Calculations on (CH₃)₃CNH₂_ads on copper (111) with rev-vdW-DF2 yield a d(N_ads–Cu_surf), shortest of 2.13 Å, a maximum C-C bond length within the adsorbate of 1.54 Å and a C–N bond distance in the adsorbate of 1.50 Å.